r2SCAN with HSE06 band edges predicts that a Pt interstitial in Ga3AlP4 in P-43m, No. 215 (an ordered alloy) (remark: a lower state may be missing) has a zero phonon line (electron capture at charge +1) of 1.74 eV, a relaxation energy (electron capture at charge +1) of 0.23 eV, a mean phonon energy (electron capture at charge +1) of 29 meV, a lower bound on the Huang Rhys factor (electron capture at charge +1) of 8.1, a classical barrier to nonradiative capture (electron capture at charge +1) of 2.48 eV and an emission width at 300 K (electron capture at charge +1) of 0.27 eV. HSE06 gives a Ta interstitial in luzonite-type Ga3AlAs4 (an ordered alloy) (remark: a lower state may be missing; this method missed its lab check on levels) a zero phonon line (hole capture at charge +1) of 0.91 eV, a relaxation energy (hole capture at charge +1) of 0.16 eV, a mean phonon energy (hole capture at charge +1) of 24 meV, a lower bound on the Huang Rhys factor (hole capture at charge +1) of 6.9, a classical barrier to nonradiative capture (hole capture at charge +1) of 0.84 eV and an emission peak if radiative (hole capture at charge +1) of 0.74 eV.